Simulation summary

ScRh2Si2 in I4/mmm, (100) surface, 3.9 Å film by r2SCAN -> mean distance to the nearest neighbour 2.390 Å, distance between the film's outermost nuclei 2.375 Å, shortest distance between two atoms 2.308 Å
CdI2-type CoBr2, isolated sheet, 1 layer by HSE12 -> largest spin moment on one atom 2.687 μB
CaHfIr(100) in P4/nmm, #129, 9.0 Å film by vdW-DF-C09 -> work function 2.60 eV
MgZn2WO6 in R3, In substituting for Zn (3-fold site), 1 in 8 by DD-r2SCANH (remark: doubtful: the k-mesh, or the interpolation on it, may be too coarse) -> calculated gap between filled and empty levels 0.267 eV
Sn3CuO4, O-site F (next to 4 Sn) in a sheet, 1 in 16 by HISS -> density of states within about 0.4 eV of the Fermi level 0.102 states/eV per atom
Rh2Ni(10-10) in P-3m1, #164, 4.6 Å film by HSE06 -> magnetic moment 1.14 μB per atom
Ca3PBrCl2 in P4/mmm by PBEsol -> bulk modulus 42 GPa
PuTe2 in P4/nmm, (100) surface, 10.9 Å film by PBEsol -> density of states within about 0.2 eV of the Fermi level 2.625 states/eV per atom, spin polarisation near the Fermi level 95.41 %, largest spin moment on one atom 4.911 μB
TiCu2Al in Fm-3m by r2SCAN+D3(BJ)-ATM+SOC -> density of states within about 0.4 eV of the Fermi level 0.401 states/eV per atom
ordered In0.375Ga0.625As in P1, #1, neutral As vacancy (site 7 of 8), 32-atom cell, from the pure elements by PET-OMat-S (machine-learned potential) -> formation energy 2.80 eV
CrSiTe3 in R-3, sheet, 1 layer by r2SCAN+D3(BJ) -> mean distance to the nearest neighbour 2.521 Å, height between the outermost atoms 3.469 Å, lattice constant a 6.786 Å
Au5Ag4(100) in I4/mmm, #139, 8.6 Å film by r2SCAN+D4 (remark: doubtful) -> work function 4.65 eV